| formula | case | theory | remark | result |
|---|---|---|---|---|
| reaction Ir(CH2CHCHCH2)(Cp)* + O* → Ir(cyclo[CCHCHCHCH])(CH2CHCHCH2)* + OH* on Ir(111) precovered with 7.4 O per nm² | periodic surface cell of 1.61 square nanometres | harmonic transition-state theory on optB88-vdW//rev-vdW-DF2 | the same calculation in rev-vdW-DF2 missed its lab check on clean surfaces' barriers; may be too fast, as any rise to the separated fragments isn't counted | lg(kf/s⁻¹) at 200 °C, site-normalised, unit coverages 6.5; lg(kf/s⁻¹) at 300 °C, site-normalised, unit coverages 7.7; lg(kf/s⁻¹) at 400 °C, site-normalised, unit coverages 8.6 |
| surface reaction MoI4_ads → MoI3_ads + I_ads on Mo(110) with 10.7 × 10¹⁴ cm⁻² of preadsorbed O | periodic surface cell of 1.12 square nanometres | harmonic transition-state theory on rev-vdW-DF2 | this method missed its lab check on clean surfaces' barriers; the layer rearranges into a higher form than its reference, and a lower one may exist; it may split as it lands; the layer has a lower arrangement that the search missed; the saddle has no imaginary mode on a rigid slab; may be too fast, as any rise to the separated fragments isn't counted | log10(k1/s⁻¹), forward step, T = 200 °C 3.0; log10(k1/s⁻¹), forward step, T = 300 °C 4.7; log10(k1/s⁻¹), forward step, T = 400 °C 5.9 |